According to MS1, the point defect $\mathrm{Mg_{Cd}}^{0}$ in MgCd$_{2}$SnO$_{4}$ in Amm2 (32-atom simulation cell, with respect to the elemental phases) (remark: doubtful: it includes the strain energy of another functional's geometry) has a formation energy E$_{f}$ of -3.25 eV.
At the DFT-PBEsol level, a neutral Br vacancy (next to 1 Br) in Cs2AuBr7 in I4/mmm (30-atom cell, from the pure elements) shows a formation energy E$_{f}$ of 1.37 eV.
At the SevenNet-0 (machine-learned potential) level, the point defect $\mathrm{Mg_{Si}}^{0}$ in a sheet of MgSnSi$_{2}$O$_{6}$ (30-atom simulation cell, with respect to the elemental phases) shows a formation energy E$_{f}$ of 3.55 eV.
According to SOGGA, the point defect $\mathrm{W_{Mo}}^{0}$ (site 2 of 2) in NbWMo$_{2}$Se$_{8}$ in Cm (24-atom simulation cell, with respect to the elemental phases) (remark: doubtful: it includes the strain energy of another functional's geometry) has a formation energy E$_{f}$ of 0.39 eV.
According to PET-OMat-S (machine-learned potential), the point defect $\mathrm{C_{i}}^{0}$ in LaRhAl$_{4}$Si$_{2}$ in P4/mmm (32-atom simulation cell, with respect to the elemental phases) has a formation energy E$_{f}$ of 1.98 eV.
According to PET-OMAD-S (machine-learned potential), the point defect $\mathrm{Ga_{Pt}}^{0}$ in Rh$_{6}$PtGa in C2/m (32-atom simulation cell, with respect to the elemental phases) has a formation energy E$_{f}$ of -1.35 eV.
According to PET-OMAD-S (machine-learned potential), the point defect $\mathrm{V_{Pt}}^{0}$ (next to 3 La and 6 Sn) in LaPtSn in P31m (27-atom simulation cell, with respect to the elemental phases) has a formation energy E$_{f}$ of 2.06 eV.
At the DFT-HSE06 level, the point defect $\mathrm{V_{Ir}}^{0}$ in CaFeIrP$_{2}$ in I-4m2 (25-atom simulation cell, with respect to the elemental phases) (remark: doubtful: it includes the strain energy of another functional's geometry) shows a formation energy E$_{f}$ of 1.77 eV.
At the r2SCAN+rVV10 level, the point defect $\mathrm{V_{Bi}}^{0}$ in SrCuBiS$_{3}$ in Cmcm (36-atom simulation cell, with respect to the elemental phases) shows a formation energy E$_{f}$ of 2.95 eV.
At the DFT-PBEsol level, a neutral Pb-on-Se antisite (site 1 of 3) in Pb4Cd2Se5Te in P-3m1 (36-atom cell, from the pure elements) shows a formation energy E$_{f}$ of 2.29 eV.
At the DFT-PBEsol level, the point defect $\mathrm{V_{In}}^{0}$ in Sr$_{2}$InAs$_{2}$ in Cc (30-atom simulation cell, with respect to the elemental phases) shows a formation energy E$_{f}$ of -0.24 eV.
According to MACE-MPA-0+D3(BJ) (machine-learned potential), a neutral Ge-on-Li antisite in LiZrCoGe in F-43m (32-atom cell, from the pure elements) has a formation energy E$_{f}$ of 2.61 eV.
According to optB86b-vdW, the point defect $\mathrm{O_{i}}^{0}$ in thallium carbonate (Tl$_{2}$CO$_{3}$) in C2/m (36-atom simulation cell, with respect to the elemental phases) (remark: doubtful: it includes the strain energy of another functional's geometry) has a formation energy E$_{f}$ of 0.11 eV.
According to DFT-HSE06, the point defect $\mathrm{B_{P}}^{0}$ (site 1 of 6) in AlB$_{7}$P$_{6}$As$_{2}$ in P3m1 (48-atom simulation cell, with respect to the elemental phases) (remark: doubtful: it includes the strain energy of another functional's geometry) has a formation energy E$_{f}$ of 2.66 eV.
According to r2SCAN+D3(BJ), a neutral Mg vacancy (site 2 of 2) in Mg2CdSn3O6 in Cm (48-atom cell, from the pure elements) has a formation energy E$_{f}$ of 7.35 eV.
At the MS1 level, the point defect $\mathrm{V_{Al}}^{0}$ (site 3 of 6) in GaAl$_{6}$P$_{6}$As in R3m (42-atom simulation cell, with respect to the elemental phases) (remark: doubtful: it includes the strain energy of another functional's geometry) shows a formation energy E$_{f}$ of 5.41 eV.